First-principles data

HSE06 hybrid DFT predicts that H at an interstitial site in Cl<sub>6</sub>DyNa<sub>3</sub> in P2<sub>1</sub>/c (remark: 4f levels left out) has a transition level above valence band (+1/-1) of 3.87 eV and a transition level below conduction band (+1/-1) of 2.89 eV. HSE06 hybrid DFT gives substitutional Si on the P site in Ba<sub>2</sub>In<sub>5</sub>P<sub>5</sub> in Pnma (4c position, (x, y, z) = (0.3, 0.25, 0.12)) a transition level above valence band (0/-1) of 0.03 eV and a transition level below conduction band (0/-1) of 0.83 eV. r2SCAN with HSE06 band edges predicts that Li on Mg's site in Mg6SnO8 in Fm-3m (remark: further charges may be stable; The perfect crystal gains by a distortion that a defect or a carrier set off in another calculation, so it is probably unstable at 0 K, and these numbers are for the undistorted form) has an emission width at 300 K (electron capture at charge 0) of 0.72 eV. r2SCAN meta-GGA predicts that the (100) surface of LaB2C2 in P4/mbm (ending in half a plane of La over B) has a surface energy of 1.91 J/m².